Calculated properties

When ScMgLiBr₆ [No. 163] is calculated with r2SCAN+rVV10, the average Bader charge of Li is 0.92 e, the average Bader charge of Mg is 1.72 e, the average Bader charge of Sc is 1.93 e and the average Bader charge of Br is -0.76 e.
We ran r²SCAN on Cr₂VB₆ [No. 191] and found that its spectral extent of optical hyperbolicity is 0.00 eV and its mean interband ε″ (800–2500 nm) is 46.